Computed values

We ran DD-r2SCAN on a Ta-for-Hf substitution (TaHf) in monoclinic HfO₂ (lowest-energy configuration for each charge state) (remark: not checked against measurements) and found that its (+1/0) donor level above the valence band is 4.99 eV, its pressure dependence of the (+1/0) level above EV, d(ET − EV)/dP is 21 meV/GPa and its pressure coefficient of EC − ε(+1/0) is -14 meV/GPa.